First-principles data

Crystal  Symmetry  Theory  Volume [Å³ per atom]
Zn5SSe3Te  R3m  r²SCAN+rVV10  22.9